DFT results

According to r2SCAN+rVV10, Mo(C6H6)2 adsorbed on Cu2O(100) with 5.6 bridging OH per nm² (a model of copper's native oxide) (1.43 nm² cell) has a shortest distance from the molecule's H to the surface's Cu of 2.48 Å and a net Bader charge of the adsorbed molecule of 0.02 e.
At the r2SCAN+rVV10 level, pentakis(dimethylamido)tantalum adsorbed on a full inhibitor layer of acetylacetone (enol) (bound by Hacac → C5H7O2* + ½ H2; 2.7 per nm²), less one molecule per cell, on clean Cu(111) (surface cell area 1.48 nm²) shows a shortest distance from the molecule's H to the surface's Cu of 2.56 Å, a height of the precursor's Ta above the undisturbed layer's top heavy atom of 2.3 Å and a net Bader charge of the adsorbed molecule of -0.02 e.